Simulation summary

## monoclinic HfO2, Sc–Nb complex (Sc_{Hf}–Nb_{Hf}), charge -1, spin 1/2, about C1 symmetry, nucleus: Hf with 7 O at 2.05 to 2.25 Å, 3.4 Å from the atom with the most spin
DD-PBE0 on HSE06 geometries results
local spin population from Voronoi analysis: 0.006 electrons